| Compound | Space group | Case | Functional | Result |
|---|---|---|---|---|
| GaRhFeZr | F-43m, No. 216 | +1.5% equibiaxial strain in (001) | MS-PBEl | energy difference ΔE with respect to the unstrained lattice 6.885 meV atom⁻¹; average of the two in-plane principal stresses (tension taken as positive) 5.061 GPa |
| SnGe2C | R3m | -1% biaxial strain in the (0001) plane | PET-OMAD-S (machine-learned potential) | energy difference ΔE with respect to the unstrained lattice 2.357 meV atom⁻¹; average of the two in-plane principal stresses (tension taken as positive) -1.988 GPa |
| ordered Mg<sub>0.5</sub>Zn<sub>0.5</sub>Se | R-3m, No. 166 | -2.4% equibiaxial strain in (10-10) | SevenNet-l3i5 (machine-learned potential) | energy difference ΔE with respect to the unstrained lattice 3.988 meV atom⁻¹; average of the two in-plane principal stresses (tension taken as positive) -2.155 GPa |
| AlBP<sub>2</sub> | P3m1, No. 156 | uniaxial [11-20] strain of +2%, laterally clamped | r2SCAN | energy difference ΔE with respect to the unstrained lattice 3.904 meV atom⁻¹; σ (uniaxial, tension positive) 3.918 GPa |
| TiSi<sub>2</sub>C<sub>3</sub> | P3m1, No. 156 | -3% [0001] uniaxial strain | r2SCAN | energy difference ΔE with respect to the unstrained lattice 13.48 meV atom⁻¹; σ (uniaxial, tension positive) -12.69 GPa |
| α-quartz silicon(IV) oxide | - | +2.25% [1-100]/[0001] shear strain | rigid-ion Morse (force field) | energy difference ΔE with respect to the unstrained lattice 1.012 meV atom⁻¹; shear stress 1.145 GPa |
| AlBNP | P3m1, No. 156 | -0.75% equibiaxial strain in (0001) | PBEsol | energy difference ΔE with respect to the unstrained lattice 1.815 meV atom⁻¹; average of the two in-plane principal stresses (tension taken as positive) -3.368 GPa |
| antiperovskite SnCa<sub>3</sub>O | - | +0.75% equibiaxial strain in (110) | LDA | energy difference ΔE with respect to the unstrained lattice 1.028 meV atom⁻¹; average of the two in-plane principal stresses (tension taken as positive) 1.054 GPa |